First-principles data

hydroxylated α-cristobalite SiO<sub>2</sub>(101) with 4.9 single silanols per nm², reaction O-Fe(C5H5)* + O3 → O-Fe(C5H5O3)* (oxidant's insertion; following O-H* + FeCp2 → O-Fe(C5H5)* + CpH; the grafted Fe is bonded to one O and one OH of the surface), 1.63 nm² cell by transition-state theory on HSE06-D3(BJ)//r2SCAN+rVV10 (remark: not checked against measurements; a barrierless path may exist; one determinant describes ozone poorly) -> decadic logarithm of the kinetic constant in 1/s for an intermediate crossing the barrier at 300 °C 9.3, decadic logarithm of the kinetic constant in 1/s for an intermediate crossing the barrier at 400 °C 9.7
Ge(001)-(2×1) with all other surface sites capped by H, reaction CH3* + H* → CH4(g) (recombinative desorption) at neighbouring atoms of two dimers in one row (Ge-CH3 and Ge-H), 2.56 nm² cell by transition-state theory on r2SCAN+rVV10 (remark: this method missed its lab check on barriers) -> log10(k/s⁻¹) at 300 °C -8.6, log10(k/s⁻¹) at 400 °C -5.3, log10(k/s⁻¹) at 500 °C -2.9
amorphous Si3N4 with 4.3 NH2 and 4.3 NH per nm², reaction N-H* + SiH3(NiPr2) → N-SiH3* + HNiPr2 (first ligand exchange), 1.16 nm² cell by transition-state theory on rev-vdW-DF2//r2SCAN+rVV10 (remark: r2SCAN+rVV10 missed its lab check on barriers; its edge-sharing tetrahedra may be unusually reactive; one patch of a glass that a learned potential made) -> log10(k/s⁻¹) from the adsorbed state at 100 °C -1.5, log10(k/s⁻¹) from the adsorbed state at 200 °C 1.4, log10(k/s⁻¹) from the adsorbed state at 300 °C 3.4, log10(k/s⁻¹) from the adsorbed state at 400 °C 4.7